Simulation summary

- Nb3SIBr3Cl3 (P3m1, No. 156): r2SCAN+rVV10 hole effective mass m_h* in the (001) plane 7.1 m0, effective mass of holes in the c direction 9.7 m0
- LaCeTi2O6 (Pmn21, No. 31): r2SCAN+U m*_h,a 3.6 m0, effective mass of holes in the c direction 8.6 m0, hole effective mass along the b axis 11 m0
- BiGaO3 (Cm, No. 8): r2SCAN meta-GGA hole effective mass along the b axis 0.68 m0, hole effective mass along a* 0.88 m0, effective mass of holes in the c direction 5.0 m0
- BiZrSbO6 (P-31c): r2SCAN meta-GGA hole effective mass m_h* in the (001) plane 0.67 m0, effective mass of holes in the c direction 0.55 m0
- K2U3N6 (C2/m, No. 12): r2SCAN meta-GGA m_h* (7° from c) 22 m0, hole effective mass at 7° from the normal to the bc plane 31 m0
- Na2Li2ZnTeO6 (C2): r2SCAN meta-GGA hole mass 6° off the a-axis 4.5 m0, hole effective mass along the b axis 7.7 m0, hole mass 6° off the ab-plane normal 9.2 m0
- CsK2TlBr6 (R3, No. 146): r2SCAN+rVV10 hole effective mass m_h* in the (001) plane 17 m0, effective mass of holes in the c direction 13 m0
- KTcCl3 (C2/c): r2SCAN+rVV10 m_h* at 6° from [101] 6.0 m0, hole effective mass along the b axis 8.7 m0, m_h* at 3° from [10−1] 35 m0
- ScInWO6 (P-31c): r2SCAN meta-GGA hole effective mass m_h* in the (001) plane 9.2 m0, effective mass of holes in the c direction 1.8 m0
- Ca4BiAsO (I4mm, No. 107): r2SCAN meta-GGA hole effective mass m_h* in the (001) plane 0.30 m0, effective mass of holes in the c direction 1.7 m0
- Sr2PbMnO6 (P21/c, No. 14): r2SCAN+U hole mass 14° off the a-axis 4.1 m0, hole effective mass along the b axis 4.4 m0, hole mass 14° off the ab-plane normal 5.3 m0
- MgGeSe2 (P-3m1, No. 164): r2SCAN meta-GGA hole effective mass m_h* in the (001) plane 0.91 m0, effective mass of holes in the c direction 0.42 m0
- Rb6AuH3Cl2 (C2/m, No. 12): r2SCAN+rVV10 hole effective mass along the b axis 2.9 m0, hole effective mass at 3° from the normal to the bc plane 6.5 m0, m_h* (3° from c) 20 m0
- Rb2MnI4 (P21/m, No. 11): r2SCAN+U+rVV10 hole effective mass along the b axis 0.61 m0, hole effective mass at 6° from the normal to the bc plane 7.1 m0, m_h* (6° from c) 18 m0
- K4LaTb3Se8 (R-3m, No. 166): r2SCAN+rVV10 hole effective mass m_h* in the (001) plane 0.57 m0, effective mass of holes in the c direction 2.9 m0
- Ag2GeSe2S (Cmc21, No. 36): r2SCAN+rVV10 m*_h,a 0.54 m0, effective mass of holes in the c direction 1.6 m0, hole effective mass along the b axis 2.5 m0